{"formula": "CoMnCrSi", "sg": "F-43m", "xc": "r²SCAN", "second-order elastic constant C11 [GPa]": 213, "second-order elastic constant C12 [GPa]": 111, "second-order elastic constant C44 [GPa]": 141}
{"formula": "C12H6N4", "sg": "P-1", "xc": "r2SCAN+rVV10", "second-order elastic constant C44 [GPa]": 9.3, "second-order elastic constant C55 [GPa]": 9.9, "second-order elastic constant C66 [GPa]": 3.3, "second-order elastic constant C14 [GPa]": -1.4, "second-order elastic constant C15 [GPa]": -1.3, "second-order elastic constant C16 [GPa]": -0.7}
{"formula": "PtPd2Fe", "sg": "P4/mmm", "xc": "r²SCAN", "second-order elastic constant C11 [GPa]": 267, "second-order elastic constant C12 [GPa]": 180, "second-order elastic constant C13 [GPa]": 172, "second-order elastic constant C33 [GPa]": 272, "second-order elastic constant C44 [GPa]": 102, "second-order elastic constant C66 [GPa]": 102}
{"formula": "Al4AuMgGe2", "sg": "R-3m", "xc": "r²SCAN", "second-order elastic constant C11 [GPa]": 155, "second-order elastic constant C12 [GPa]": 57.7, "second-order elastic constant C13 [GPa]": 37.1, "second-order elastic constant C33 [GPa]": 134, "second-order elastic constant C44 [GPa]": 28.5, "second-order elastic constant C14 [GPa]": 4.7}
{"formula": "MnCu3", "sg": "Pmmn", "xc": "r²SCAN", "second-order elastic constant C44 [GPa]": 40.8, "second-order elastic constant C55 [GPa]": 47.2, "second-order elastic constant C66 [GPa]": 36.1}
{"formula": "FeCoP", "sg": "Pnma", "xc": "r²SCAN", "second-order elastic constant C11 [GPa]": 222, "second-order elastic constant C12 [GPa]": 120, "second-order elastic constant C13 [GPa]": 139, "second-order elastic constant C22 [GPa]": 335, "second-order elastic constant C23 [GPa]": 152, "second-order elastic constant C33 [GPa]": 426}
{"formula": "ZrSc6S8", "sg": "Fm-3m", "xc": "r²SCAN", "second-order elastic constant C11 [GPa]": 222, "second-order elastic constant C12 [GPa]": 32.2, "second-order elastic constant C44 [GPa]": 42.6}
{"formula": "Cs2SrPuO6", "sg": "Fm-3m", "xc": "r²SCAN", "second-order elastic constant C11 [GPa]": 120, "second-order elastic constant C12 [GPa]": 40.0, "second-order elastic constant C44 [GPa]": 30.8}
{"formula": "Al2IrCo3Mn2", "sg": "P-4m2", "xc": "r²SCAN", "second-order elastic constant C11 [GPa]": 388, "second-order elastic constant C12 [GPa]": 61.7, "second-order elastic constant C13 [GPa]": 155, "second-order elastic constant C33 [GPa]": 304, "second-order elastic constant C44 [GPa]": 162, "second-order elastic constant C66 [GPa]": 73.5}
{"formula": "delta-Ti3Hg", "sg": "Pm-3m", "xc": "r²SCAN", "second-order elastic constant C11 [GPa]": 133, "second-order elastic constant C12 [GPa]": 106, "second-order elastic constant C44 [GPa]": 83.3}
{"formula": "Mo2FeS4", "sg": "C2/c", "xc": "r²SCAN", "second-order elastic constant C11 [GPa]": 208, "second-order elastic constant C12 [GPa]": 58.3, "second-order elastic constant C13 [GPa]": 60.2, "second-order elastic constant C22 [GPa]": 227, "second-order elastic constant C23 [GPa]": 58.2, "second-order elastic constant C33 [GPa]": 140}
{"formula": "SrCuZn2Al", "sg": "Imm2", "xc": "r²SCAN", "second-order elastic constant C44 [GPa]": 41.6, "second-order elastic constant C55 [GPa]": 38.8, "second-order elastic constant C66 [GPa]": 20.6}